HSE06 run on Nb2WSe2Te4 (P3m1), neutral vacancy on the niobium sublattice (site 2 of 2), 36-atom cell, μ_i = μ_i(pure element) (remark: doubtful: it includes the strain energy of another functional's geometry) finished: E_f = 2.61 eV